crystal & space group & case & method & remark & result & measured \\
\hline
hexagonal niobium diselenide & P6$_3$/mmc & two-dimensional crystal, 3 ML & rev-vdW-DF2 & - & work function Φ 5.15 eV & - \\
CsCl-type cesium bromide & - & - & PBE & - & static k value 9.5 & static permittivity 6.39 (low temperature) \\
cubic iron & Fm$\bar{3}$m & (110) facet, thickness t = 10.8 Å & PBEsol & doubtful & work function Φ 4.53 eV & Fe (phase not stated): work function 4.5 eV (single crystal, (110) face, stepped surface) \\
LuLaTe6 & Amm2 & sheet, 1 layer & vdW-DF-C09 & - & work function Φ 5.09 eV & - \\
tetragonal LaNiSi & I4$_1$md & (100) facet, thickness t = 10.5 Å & RPBE & - & work function Φ 3.25 eV & - \\
monoclinic Mn$_2$AlSb & P2$_1$ & (001) facet, thickness t = 14.8 Å & r2SCAN & - & net magnetization 1.53 μB per atom & - \\
HfZr2TiO8 & I-4 & neutral O vacancy (4-fold site), 24-atom cell & RPBE & - & computed widest gap in the density of states around E$_F$ 2.411 eV; computed HOMO-LUMO energy gap ΔE$_{HL}$ 0.623 eV & - \\
rhombohedral AlIn & R$\bar{3}$m & Si-on-In substitution, 1-in-16 replacement & PW91 & doubtful: it includes the strain energy of another functional's geometry & substitution energy 0.51 eV & - \\
hexagonal InGaO$_3$ & - & (10$\bar{1}$0) facet, thickness t = 8.6 Å & LDA & - & VBM depth below vacuum 6.42 eV & - \\
tetragonal CuAgIn$_2$Se$_4$ & I$\bar{4}$ & - & r2SCAN+rVV10 & - & incompressibility 60 GPa & - \\
SnSb$_2$S$_2$Te$_2$ & - & neutral missing Sb atom (next to 3 S and 3 Te) in a sheet, 28-atom simulation cell, biaxially strained in-plane by -0.5% & PBEsol & doubtful & work function Φ 5.15 eV & - \\
monoclinic GaAl$_3$PSb$_2$As & Pm & - & PBEsol & doubtful & static k value 13.5 & - \\